Calculated properties

Formula, Symmetry, Case, Method, Remark, Result
SiI* + H* → HI* + Si* on the mixed nickel–silicon-terminated (111) surface of NiSi, -, -, optB88-vdW//rev-vdW-DF2, not checked against measurements, reaction energy (each species adsorbed separately) 1.56 eV
α-Al2O3, R-3c, "Br on O's site, net spin 1 μB at charge 0 and 0 μB at charge -1", HSE06, one charge is never the lowest (negative U); such values missed their lab check, "relaxation energy (charge 0, from the geometry of charge -1) 1.86 eV; Huang Rhys factor (charge 0, from the geometry of charge -1) 30; effective phonon energy (charge 0, along the 0/-1 configuration coordinate) 55 meV; effective phonon energy (charge -1, along the 0/-1 configuration coordinate) 61 meV; emission width at 0 K (hole capture at charge -1) 0.85 eV"
ion-pair production in the gas phase (e + As(SH)₂ → As(SH)⁺ + SH⁻ + e), -, -, PBE0-D3(BJ)//ωB97X-D3(BJ), not checked against measurements, thermochemical threshold energy at 0 K 8.62 eV
HfZrO₄ (HZO), Cmmm, Zn_Zr, HSE06, the host's gap may be too narrow, transition level above valence band (+3/+2) 0.79 eV; transition level below conduction band (+3/+2) 4.53 eV; transition level above valence band (+2/-2) 0.96 eV; transition level below conduction band (+2/-2) 4.36 eV
Si (silicon), Fd3̄m, "gold replacing silicon at the Frank partial dislocation bordering an inserted extra plane, Burgers vector 1/3⟨111⟩, line along ⟨110⟩, fault plane (111), core structure: 5/7 ring, with every atom fourfold, one defect per 15.4 Å of line", HSE06 on r²SCAN geometries, the same calculation in r2SCAN missed its lab check, "binding energy to the dislocation (positive if they attract, Fermi level at mid-gap, charge -1 at the core and 0 in the bulk) 2.18 eV; binding energy to the dislocation (positive if they attract, charge -1) 2.28 eV"
rutile TiO₂, -, "C2 structure, (100) film constrained to the WO₂ lattice", DD-PBE0 on r²SCAN+rVV10 geometries, not checked against measurements; one mode may be slightly unstable, calculated band gap 3.41 eV
In_i in a-SiOCN:H (11% H), -, "ground-state site in each structural model, averaged over models", DD-PBE0 on r²SCAN geometries, not checked against measurements; the glass is a bond-switching model; charge or spin leaves the guest in some cells, transition level above valence band (+3/+2) 0.78 eV; transition level above valence band (+2/+1) 1.00 eV
the reaction IrCl* → Ir* + Cl* on Ir(111) precovered with 5.8 I per nm², -, 1.03 nm² cell, harmonic transition-state theory on r²SCAN+rVV10//rev-vdW-DF2, the same calculation in rev-vdW-DF2 missed its lab check on clean surfaces' barriers, "log10 of the forward rate constant in s⁻¹ (200 °C) 7.5; log10 of the forward rate constant in s⁻¹ (300 °C) 8.4; log10 of the forward rate constant in s⁻¹ (400 °C) 9.0; log10 of the backward rate constant in s⁻¹ (300 °C, per site at unit coverages) 5.8"
"aqueous reaction Si(NH₂)₂(OH)-OSiH₃ + H2O (Si-O bond cleavage, silicon oxynitride cluster model)", -, "associative mechanism, in pure water, 3 extra water molecules treated explicitly", LC-ωPBE-D3(BJ)/SMD//B3LYP-D4, "this method missed its lab check; probably overstates the barrier, as another protonated group would leave first", "Gibbs energy barrier at 25 °C (largest rise from the reactants or any minimum reached first, even off the path) 72.0 kJ/mol; log10 of the Eyring rate per bond in s⁻¹ (25 °C, in pure water) 0.2"
amorphous 3:1:2 indium-gallium-zinc oxide, -, "In atom (bonded to 4 O; to 5 O without the defect; 3.44 Å from the defect) at interstitial H (charge +1; as a hydroxyl; nearest metals Zn at 2.2 Å, Ga at 2.5 Å, Ga at 2.8 Å, Zn at 2.8 Å and In at 3.0 Å)", HSE06 on r²SCAN geometries, "such values missed their lab check, which had only other elements; a learned potential made the glass", quadrupole coupling C_Q of ¹¹⁵In 113 MHz
low quartz (silica), -, "nearest-neighbor Hf_Si–Hᵢ pair, charge state +1, C1 symmetry", HSE06 at r²SCAN's lattice, further local modes may be missing, bond length H-O (at the defect) 0.990 Å; distance H···O (to the nearest acceptor that the defect's H faces) 1.895 Å
"monoclinic ZrO₂, space group P21/c, with In on 6.25% and Ta on 6.25% of cation sites", -, "σ = 0, single SQS configuration, Zr₂₈In₂Ta₂O₆₄", HSE06, not checked against measurements, shortest edge of the pseudocubic cell 5.143 Å; middle edge of the pseudocubic cell 5.187 Å; longest edge of the pseudocubic cell 5.323 Å